Calculated properties

rutile-type SnO₂(110) with an adsorbed coverage of 6.2 H per nm² on the initially bare surface, 1.29 nm² supercell; r²SCAN+rVV10 (remark: a rebuilt layer, which a real surface needn't reach; electrons probably enter the slab's conduction band, so it's sensitive to the cell and method; from a provisional projection; sensitive to the slab's thickness); mean H-O ICOHP (added H bonded to 1 O): -9.29 eV; mean H-O bond order ICOBI (added H bonded to 1 O): 0.79
one Nb atom on free-standing monolayer 1H-MoS2 with Nb in place of one Mo; r²SCAN+rVV10 (remark: not checked against measurements; a trap on the path costs more to leave; assumes that the spin changes freely); barrier to pass through the sheet from where it lands: 2.72 eV
the reaction Pt(CH3)2(CO)2* → Pt(CH3)(CO)2* + CH3* on Si-terminated PtSi(011) (axes b < a < c) precovered with 2.5 H per nm², 1.58 nm² cell; r²SCAN+rVV10//rev-vdW-DF2 (remark: the same calculation in rev-vdW-DF2 missed its lab check on clean surfaces' barriers; it may split as it lands); activation barrier from the adsorbed reactant: 0.11 eV
gas-phase protolysis Cu(dmap)2 + CH3OH → Cu(CH3O)(dmap) + Hdmap, Hdmap: 1-dimethylamino-2-propanol, dmap: 1-dimethylamino-2-propoxide; ωB97M-V//ωB97X-D3(BJ) (remark: this method missed its lab check on transition metals' reaction enthalpies); reaction enthalpy at 298 K: 92.0 kJ/mol; Gibbs energy of reaction at 100 °C and 1 bar: 72.3 kJ/mol; Gibbs energy of reaction at 200 °C and 1 bar: 67.3 kJ/mol; Gibbs energy of reaction at 300 °C and 1 bar: 62.4 kJ/mol; Gibbs energy of reaction at 400 °C and 1 bar: 57.6 kJ/mol
surface reaction Rh(CH₂CHCH₂)* + H* = Rh* + CH₃CHCH₂* on the (100) facet of Rh; harmonic transition-state theory on r²SCAN+rVV10//rev-vdW-DF2 (remark: the same calculation in rev-vdW-DF2 missed its lab check on barriers; the saddle is only one stage's, and another may be higher; DFT didn't follow the whole path); log10 of the forward rate constant in s⁻¹ (200 °C, per site at unit coverages): 4.6; log10 of the forward rate constant in s⁻¹ (300 °C, per site at unit coverages): 6.1; log10 of the forward rate constant in s⁻¹ (400 °C, per site at unit coverages): 7.2; log10 of the backward rate constant in s⁻¹ (300 °C, per site at unit coverages): 10.5
breakup of the adsorbed ruthenium complex Ru(cyclo[CH₂CHCHCHCHCH])(CO)₃ into surface-bound Ru(CO)₃ and cyclo[CH₂CHCHCHCHCH] fragments on RuAl(110) terminated by aluminum and ruthenium; harmonic transition-state theory on optB88-vdW//rev-vdW-DF2 (remark: the same calculation in rev-vdW-DF2 missed its lab check on barriers; an earlier saddle may be higher); log10 of the backward rate constant in s⁻¹ (300 °C, per site at unit coverages): 7.4
clean rutile GeO₂(110) slab, ordered monolayer of the phosphonic acid C4H11O3P (R-PO(OH)2 → RPO3H* + H*, R = butyl, H* on a surface anion), coverage 4.2 molecules nm⁻², 3 per surface cell; rev-vdW-DF2 (remark: this kind of calculation missed its lab check; sensitive to the slab's thickness; such tilts were far too large; not every molecule is bonded to the surface; protons moved, so the layer isn't quite the equation's product); mean tilt of the tails from the surface normal: 52 degrees
wurtzite AlN with 4.17% of the anions replaced by P, stress-free Al₄₈P₂N₄₆ supercell, coherent polarization reversal via the layered hexagonal structure; HSE06 on r²SCAN+rVV10 geometries; calculated band gap (at the transition state): 4.09 eV
Pca2₁ HfO₂ with 6.25% Nd on cation sites, compensated by vacancies on 1.56% of O sites, (001)-oriented film at 0% biaxial strain, single Hf₃₀Nd₂O₆₃ special quasirandom structure; LDA (remark: not checked against measurements); lattice constant a: 5.206 Å; lattice constant b: 5.000 Å; lattice constant c: 5.036 Å
amorphous gallium-zinc oxide (1:2 Ga:Zn), O atom (bonded to 4 Zn; 3.83 Å from the defect) at an O vacancy with one H 3.8 Å away (charge -1; as H on metal; the missing O was bonded to 2 Ga and 1 Zn; the metals nearest to the vacant site are Zn at 1.7 Å, Ga at 1.8 Å, Zn at 2.1 Å, Zn at 2.4 Å and Zn at 2.8 Å); HSE06 on r²SCAN geometries (remark: such values missed their lab check; a learned potential made the glass; metals trap two of the electrons, and in HSE06 such forms are almost never as stable as charge +1); quadrupole coupling C_Q of ¹⁷O: 2.56 MHz
Ge(100)-(2×1):H with one H per dimer atom, etch step (*Ge)2Ge(OH)2 + H2O(g) + NH3(g) → (*Ge)Ge(OH)3 + *GeH + NH3(g) (H2O breaking the Ge-Ge back bond, with NH3 as the proton's relay; once the site has reacted with 1 H2O), cell area 1.28 nm²; r²SCAN+rVV10 (remark: the saddle covers only a later part of the step); lower bound on the transition state's imaginary frequency: 828 cm-1
Ni-Al compound Ni₂Al₃ (space group No. 164), B interstitial, alternative low-energy site, B coordinated by 3 Ni and 4 Al, host Al displaced off lattice sites, 1.22 Å from the nearest ideal Al site; PBEsol on rescaled r²SCAN geometries (remark: not checked against measurements; the lowest interstitial has a host atom off its site, which may take a high barrier to reach); relative energy (above r2SCAN's most stable site, which has B next to 8 Al and 3 Ni, host Ni displaced off the lattice sites; without zero-point energy): 0.04 eV
near-interface V_Si in the Si(001)/SiO₂ system, interface model 3, 4.9 Å into Si from interface 1, 4-fold Si-coordinated site; r2SCAN (remark: one site in one model; one charge is only metastable; the same calculation in HSE06 missed its lab check); transition level above valence band of Si (+2/+1): -0.29 eV
SiHCH3* → SiCH3* + H* on the Si-terminated Mo5Si3(110) surface; harmonic transition-state theory on RPBE//rev-vdW-DF2; log10 of the forward rate constant in s⁻¹ (200 °C): 11.5; log10 of the forward rate constant in s⁻¹ (300 °C): 11.7; log10 of the forward rate constant in s⁻¹ (400 °C): 11.9; log10 of the backward rate constant in s⁻¹ (300 °C, per site at unit coverages): 8.5
hydroxylated α-Al2O3(1-102), with 4.1 terminal OH and 4.1 bridging OH per nm², after replacing 5.8 OH per nm² by Cl, removal of one surface atom as AlCl3(g), 1.22 nm² supercell; HSE06//r²SCAN+rVV10 (remark: not checked against measurements; a rebuilt layer, which a real surface needn't reach; an upper bound; the starting surface has a lower form); removal energy (at the easiest site found, with any ligands taken from the surface): 2.88 eV
beta-Ga₂O₃ (space group No. 12), pair made of a C substitutional on O and a Ti substitutional on Ga, charge +1, on the O site with 3 Ga at 1.84 to 1.94 Å and the Ga site with 6 O at 1.94 to 2.07 Å, atom: Ti with 5 O at 1.90 to 2.14 Å and 1 C at 2.04 Å, part of the defect; PBEsol ΔSCF on r²SCAN geometries (remark: such values missed their lab check, which had only other elements; less sure, as charge may have moved towards the hole); core-level Ti 2p binding-energy shift (relative to Ti on Ga's site at charge +1): -1.10 eV
pristine Si₀.₅Ge₀.₅(100) with buckled dimers in a p(2×2) arrangement, Cl atom (bonded to Mo, and to Si of the surface) of intact adsorbed MoO2Cl2, adsorption density 0.82 nm⁻²; r²SCAN+rVV10 (remark: one random arrangement of the alloy; at best metastable, as a reacted form is lower); bond length Cl-Mo: 2.56 Å; bond length Cl-Si (to the surface): 2.28 Å; height above the adsorbate-free surface's top heavy atom: 1.6 Å
gaseous SeOBr2, name: dibromooxoselenium; binary-encounter-Bethe (BEB) theory on G0W0 levels//ωB97X-D3(BJ) (remark: not checked against measurements); electron energy at the peak of the ionization cross section: 68 eV
protonolysis reaction Ta(NH₂)₃Cl₂(g) + NH₃(g) → Ta(NH₂)₄Cl(g) + HCl(g); CCSD(T)//ωB97X-D3(BJ) (remark: the same calculation in ωB97M-V missed its lab check on activation energies; the saddle lies below the separated products; its basis overbinds saddles with such heavy atoms, so the barrier is probably too low); activation enthalpy at 298 K (from separated reactants, singlet path): 40.4 kJ/mol
gaseous GeMe2(CF3), name: dimethyl(trifluoromethyl)germanium; G0W0@ωB97X-D3(BJ)//ωB97X-D3(BJ) (remark: not checked against measurements); binding energy of occupied level 13 (counted from the highest, with levels of like energy grouped): 15.3 eV; binding energy of occupied level 14 (counted from the highest, with levels of like energy grouped): 15.3 eV; binding energy of occupied level 15 (counted from the highest, with levels of like energy grouped): 15.4 eV; binding energy of occupied level 16 (counted from the highest, with levels of like energy grouped): 15.8 eV; binding energy of occupied level 17 (counted from the highest, with levels of like energy grouped): 16.2 eV; binding energy of occupied level 18 (counted from the highest, with levels of like energy grouped): 16.3 eV
m-HfO₂, pair made of a Zr substitutional on Hf and a N interstitial, charge +2, spin 1/2, about C1 symmetry, nucleus: O with 1 N at 1.35 Å and 3 Hf at 2.21 to 2.43 Å, 1.35 Å from the atom with the most spin; HSE06; net p spin on the atom (in its PAW sphere): 0.103 electrons
initial complex formed between SnCl₂ and H₂O₂ in the gas phase before protolytic cleavage to Sn(OOH)Cl and HCl, spin-zero state; PBE0-D3(BJ)//ωB97X-D3(BJ) (remark: not checked against measurements); enthalpy at 298 K relative to the separated reactants: -66.8 kJ/mol
amorphous In-Ga-Zn oxide (In:Ga:Zn = 10:1:1), In atom (with a share of the trapped electrons; neighbours O at 2.16, 2.21, 2.21 and 2.35 Å; nearest metal In at 3.00 Å; 1.96 Å from the defect) at an O vacancy (charge 0; the missing O was bonded to 4 In; nearest metals In at 1.7 Å, In at 2.0 Å, In at 2.5 Å, In at 2.9 Å and Zn at 3.7 Å); r2SCAN (remark: such values missed their lab check, which had only other elements; a learned potential made the glass; the sign means little, as η is near 1); quadrupole coupling C_Q of ¹¹⁵In: 267 MHz; field-gradient asymmetry η: 0.97
Cl diffusion along the Σ11 (113)[1-10] symmetric tilt grain boundary in bcc Mo; PBEsol (remark: the same calculation in r2SCAN missed its lab check); energy of the substitutional Cl above the most stable state of Cl there: 0.48 eV; energy of the Cl interstitial or interstitialcy above the most stable state of Cl there: 0.00 eV
monoclinic ZrO2 (space group P21/c), W on Zr's site, charge +1, spin 1/2, about C1 symmetry, nucleus: Zr with 7 O at 2.05 to 2.27 Å, 3.44 Å from the atom with the most spin; HSE06 (remark: hardly checked against measurements for such a metal; the isotropic part is numerically unsure by about 3 MHz; the isotropic part lacks core polarization); principal ⁹¹Zr hyperfine value (smallest in size): -14.9 MHz; principal ⁹¹Zr hyperfine value (middle in size): -15.9 MHz; principal ⁹¹Zr hyperfine value (largest in size): -19.0 MHz
amorphous In-Ga-Zn oxide (In:Ga:Zn = 3:2:1), O atom (bonded to 3 In and 1 Ga; 3.46 Å from the defect) at an O vacancy holding two H (charge +2; as one H on metal and a hydroxyl; the missing O was bonded to 2 In and 2 Ga; nearest metals Ga at 1.7 Å, In at 2.3 Å, In at 2.4 Å, Ga at 2.6 Å and In at 3.5 Å); HSE06 on r²SCAN geometries (remark: such values missed their lab check; a learned potential made the glass); quadrupole coupling C_Q of ¹⁷O: 3.03 MHz
Mo((CH₃)₃CN)2(N(CH₃)₂)2/Si₃H₈ thermal ALD of Mo₃Si on the Si-terminated Mo₃Si(110) surface, doses: 10 Pa for 2 s then 100 Pa for 10 s, with 5 s purges; a mean-field microkinetic model on rev-vdW-DF2 (worse than guessing on published processes) (remark: this model missed its lab check; growth from the precursor alone may be false; the model has no sink for the precursor's carbon, so any that stays limits growth; saturation is unsure, as dense layers rebuild the surface; unlimited, CVD-like growth from an endless supply of gas, off the film's composition, with solid C favoured; the precursor alone deposits more if its residues can form a compound); net Mo growth per cycle (400 °C): 87 atoms/nm²; net Si growth per cycle (400 °C): 170 atoms/nm²
gaseous ZnCl(Me-amd), name: chloro(N,N'-dimethylacetamidinato)zinc; binary-encounter-Bethe (BEB) theory on G0W0 levels//ωB97X-D3(BJ) (remark: not checked against measurements); electron-impact ionization rate coefficient (Maxwellian electrons, kT = 2 eV): 6e-16 m³/s; electron-impact ionization rate coefficient (Maxwellian electrons, kT = 3 eV): 4.4e-15 m³/s; electron-impact ionization rate coefficient (Maxwellian electrons, kT = 5 eV): 2.7e-14 m³/s; electron-impact ionization rate coefficient (Maxwellian electrons, kT = 10 eV): 1.4e-13 m³/s
bond-breaking step P(CH₃)₃* → P(CH₃)₂* + CH₃* on the Al/Cu-terminated (101) slab of θ-CuAl₂; rev-vdW-DF2; P-C distance in the transition state (breaking bond): 2.46 Å; magnitude of the transition state's imaginary frequency (rigid slab): 295 cm-1; net Bader charge on the adsorbate in the transition state: -0.38 e; zero-point correction to the forward barrier: -0.08 eV
amorphous indium-gallium oxide (1:2 In:Ga), Ga atom (bonded to 5 O; 2.40 Å from the defect) at interstitial H (charge -1; as a hydroxyl; nearest metals Ga at 2.4 Å, Ga at 2.4 Å, Ga at 2.5 Å, In at 2.6 Å and Ga at 3.1 Å); HSE06 on r²SCAN geometries (remark: such values missed their lab check; a learned potential made the glass; metals trap two of the electrons, and in HSE06 such forms are almost never as stable as charge +1; includes a lasting rearrangement of the glass; the sign means little, as η is near 1); quadrupole coupling C_Q of ⁷¹Ga: -17.5 MHz
subsurface interstitial N under the W(110) surface, the most weakly bound atom of an adsorbed layer of 10.5 N atoms/nm² (6 per cell), with the others left on the surface, most stable site up to 2.15 Å deep; rev-vdW-DF2; largest displacement of a host atom (in the cell, from all its N atoms together): 0.81 Å; strain energy of the host lattice (in the cell, from all its N atoms together): 2.86 eV
zinc-blende GaAs (space group F-43m), Be on Ga's site next to interstitial Li, in its lowest form at each charge; DD-r²SCAN; lowest principal value of the elastic dipole (positive if it expands the crystal) (charge 0): -3.1 eV; middle principal value of the elastic dipole (positive if it expands the crystal) (charge 0): -2.2 eV; highest principal value of the elastic dipole (positive if it expands the crystal) (charge 0): -2.2 eV